DFT results

formula & symmetry & method & remark & shortest interatomic contact [Å] \\
\hline
monoclinic SrGaTaO$_{5}$ & C2/c, No. 15 & HSE06 & - & 1.841 \\
monoclinic MnGa$_{2}$O$_{4}$ & C2/m, No. 12 & HSE06 & not the ground state & 1.890 \\
monoclinic Ba$_{4}$Ag$_{2}$O & P2$_{1}$/m, No. 11 & r2SCAN & - & 2.485 \\
CaYO2Cl & C2/m & HSE06 & - & 2.206 \\